Simulation summary

r²SCAN+rVV10 run on ordered InAs0.5P0.5 in P3m1, No. 156, (11-20) face, t_film = 8.4 Å finished: ionization potential = 5.49 eV
DFT (PBEsol) run on NaMnAs (sodium manganese arsenide) in P4/nmm, No. 129, neutral Na-on-As antisite defect, 24-atom supercell, referenced to the pure elements finished: ΔEf = 4.07 eV